| Crystal | Symmetry | Method | Hyperbolic spectral bandwidth Δ(ħω) [eV] | Average interband ε₂ between 800 and 2500 nm |
|---|---|---|---|---|
| YMg2Rh | Cmcm | DFT (r2SCAN) | 0.00 | 35 |